- BeHgS2 (Pmn21): PBEsol on HSE06 bands with spin–orbit coupling direction-averaged μ_e at 300 K 183.5 cm²/(V s)
- MgZnO2 (R-3m), applied [0001]–[11-20] shear of +1.8%: PBEsol on HSE06 bands with spin–orbit coupling direction-averaged μ_e at 300 K 224.5 cm²/(V s)
- CaS (P6_3/mmc), -1% uniaxial deformation along [11-20]: PBEsol on HSE06 bands with spin–orbit coupling direction-averaged μ_e at 300 K 52.55 cm²/(V s), electron mobility μ_e in the loading direction at T = 300 K 50.69 cm²/(V s), mean electron mobility transverse to the applied stress at 300 K 53.48 cm²/(V s)
- SiP (R3m): PBEsol on HSE06 bands with spin–orbit coupling direction-averaged μ_e at 300 K 407.8 cm²/(V s), electron mobility in the ab plane at 300 K 511.5 cm²/(V s), mobility of electrons parallel to the c axis at T = 300 K 200.5 cm²/(V s), hole mobility μ_h at 300 K (averaged over directions) 248.8 cm²/(V s), 300 K ab-plane hole mobility μ_h 93.99 cm²/(V s), μ_h along c at 300 K 558.4 cm²/(V s)